DFT results

HSE06+D3(BJ) run on TaWSe3Te (P3m1) finished: computed energy band gap = 0.00 eV
MS-PBEl run on NbMoAl (Imma) (remark: doubtful: it includes the strain energy of another functional's geometry) finished: formation enthalpy = -0.16 eV/atom
PET-MAD-S 1.6+D3(BJ) (machine-learned potential) run on Al6N5P (P31m) finished: Hill-averaged shear modulus GH = 106.3 GPa, aggregate Young's modulus Y (VRH) = 266.1 GPa, elastic modulus C11 = 334.9 GPa, elastic modulus C12 = 112.3 GPa, elastic modulus C13 = 99.06 GPa, elastic modulus C33 = 315.9 GPa
DFT-PBEsol run on full-Heusler LiIrGa2 finished: bulk modulus = 140 GPa